r2SCAN meta-GGA predicts that the 60 In atoms in amorphous In-Zn oxide (In:Zn = 5:1) (defect-free, quenched sample 4) (remark: such values missed their lab check, which had only other elements; a learned potential made the glass) has an average absolute nuclear quadrupole coupling constant C_Q of ¹¹⁵In across all sites of 188 MHz, a magnitude of the ¹¹⁵In quadrupole coupling constant C_Q averaged over the 3 atoms with 4 O nearest neighbors of 260 MHz, a magnitude of the ¹¹⁵In quadrupole coupling constant C_Q averaged over the 22 atoms with 5 O nearest neighbors of 207 MHz and a magnitude of the ¹¹⁵In quadrupole coupling constant C_Q averaged over the 35 atoms with 6 O nearest neighbors of 170 MHz.
HSE06 on r2SCAN geometries gives the 36 In atoms in non-crystalline In–Ga–Zn oxide with [In]:[Ga]:[Zn] = 3:2:1 (defect-free, quenched sample 8) (remark: such values missed their lab check, which had only other elements; a learned potential made the glass) an average absolute nuclear quadrupole coupling constant C_Q of ¹¹⁵In across all sites of 232 MHz, a magnitude of the ¹¹⁵In quadrupole coupling constant C_Q averaged over the 14 atoms with 5 O nearest neighbors of 238 MHz and a magnitude of the ¹¹⁵In quadrupole coupling constant C_Q averaged over the 21 atoms with 6 O nearest neighbors of 218 MHz.
HSE06 on r2SCAN geometries predicts that the 12 In atoms in a-In-Zn-O (cation ratio In:Zn = 1:5) (defect-free, quenched sample 4) (remark: such values missed their lab check, which had only other elements; a learned potential made the glass) has an average absolute nuclear quadrupole coupling constant C_Q of ¹¹⁵In across all sites of 178 MHz and a magnitude of the ¹¹⁵In quadrupole coupling constant C_Q averaged over the 10 atoms with 5 O nearest neighbors of 192 MHz.
r2SCAN with semicore states predicts that non-crystalline In–Ga–Zn oxide with [In]:[Ga]:[Zn] = 5:1:3 (defect-free) (remark: such values missed their lab check, which had only other elements; a learned potential made the glass) has an average magnitude of the ¹¹⁵In quadrupole coupling constant C_Q (mean of 6 melt-quenched structures) of 213 MHz, a site-averaged absolute QCC (C_Q) of In-115, minimum among 6 quenched structures of 195 MHz, a highest per-sample mean magnitude of the ¹¹⁵In nuclear quadrupole coupling constant C_Q across 6 quenched samples of 223 MHz and a 1σ configurational spread of the mean ¹¹⁵In quadrupole coupling magnitude C_Q among 6 quenched configurations of 10 MHz.
r2SCAN meta-GGA gives the 12 In atoms in amorphous In-Ga-Zn oxide (In:Ga:Zn = 1:4:1) (defect-free, quenched sample 3) (remark: such values missed their lab check, which had only other elements; a learned potential made the glass) an average absolute nuclear quadrupole coupling constant C_Q of ¹¹⁵In across all sites of 207 MHz, a magnitude of the ¹¹⁵In quadrupole coupling constant C_Q averaged over the 8 atoms with 5 O nearest neighbors of 245 MHz and a magnitude of the ¹¹⁵In quadrupole coupling constant C_Q averaged over the 4 atoms with 6 O nearest neighbors of 132 MHz.